compound & case & functional & remark & ΔE per added molecule (3.30 → 4.95 molecules/nm², ΔE < 0 favorable) [eV] \\
\hline
bare tetragonal SrTiO3(001), SrO-ended & ordered monolayer of the carboxylic acid C19H38O2 (R-COOH → RCOO* + H*, R = octadecyl, H* on a surface anion) & r2SCAN+rVV10 on rev-vdW-DF2 geometries & not checked against measurements; a small difference, which magnifies errors & -3.1 \\